Calculated properties

Within DFT-r2SCAN, a sulfur interstitial defect (S_i) in tetragonal molybdenum disilicide [#139] (ground-state configuration, 3 Si and 3 Mo around S, matrix Si forced out of lattice positions) is found to have a partial charge on sulfur from Bader analysis of -1.44 e and a sulfur atomic volume V from Bader partitioning of 14.7 Å³.

An S atom (in F2S; bonded to 2 F, and to 3 Co of the surface) of reacted SF4 (split into F2S (on Co) and 2 × F (on Co)) on uncovered (0001) face of cobalt (surface coverage 1.19 nm⁻²) was studied in r2SCAN on r2SCAN+rVV10 geometries (remark: other products may be lower), where its Bader charge on S in the ground state equals 0.83 e, its Bader atomic charge q(S) in the core-hole final state, hole charge counted equals 0.42 e and its increase in the adsorbate's Bader electron population with the core hole (an overestimate of the charge transfer) equals 1.11.

Within DFT-r2SCAN, S on O's site next to Y on Hf's site in monoclinic HfO2 [P21/c] (charge -1, on the O site with 3 Hf at 2.04 to 2.14 Å, atom: S with 4 Hf at 2.38 to 3.17 Å, 8 O at 2.66 to 2.99 Å and 1 Y at 2.67 Å, part of the defect) is found to have a ground-state Bader charge of S of -1.16 e.